formula, space group, system, method, remark, result
AlBN2, #156, "neutral missing B atom, under -1.6% of biaxial strain in the (0001) plane, 36-atom cell", DFT-PBEsol, -, net spin moment of the cell 1.021 μB; largest spin moment on one atom 0.160 μB
ZrSi2(001) slab, #63, 9.1 Å film, DFT-PBE, doubtful, density of states within about 0.2 eV of the Fermi level 0.326 states/eV per atom
Ge2As2O, #36, -, DFT-PBE, doubtful: it includes the strain energy of another functional's geometry, formation energy -0.36 eV/atom
GeSiO4(110) slab, #20, 5.1 Å film, DFT-PBE, -, ionization energy 8.41 eV